## LiCo6Ge4P2 in P6/mmm
PBE results
density ρ: 7.35 g/cc
ΔE vs. competing phases: 29 meV/atom
E_coh per atom: 4.50 eV/atom
electronic DOS g(E_F): 0.28 per eV per atom